Simulation summary

DD-RSH-CAM predicts that a Si atom occupying a Ba lattice site in rhombohedral BaTiO3 has a minimum Si–O interatomic distance in charge state +2 of 1.63 Å, a displacement of Si from the lattice site in charge state +2 of 1.37 Å, a minimum Si–O interatomic distance in charge state -1 of 1.78 Å and a displacement of Si from the lattice site in charge state -1 of 1.07 Å.